[r2SCAN+rVV10] SiCl₄ on a GaN(0001) slab with 75% as many F as top Ga atoms, intact molecule, surface coverage 0.95 nm^-2 (remark: partly dissociated, with a bond stretched by over 18%; the slab has an unscreened polarization field; at best metastable, as a reacted form is lower in r2SCAN+rVV10; a bond of the surface opens): shortest bond from adsorbate Cl to surface Ga = 2.33 Å, shortest bond from adsorbate Si to surface F = 1.64 Å, largest Si-Cl bond length change upon adsorption = 0.381 Å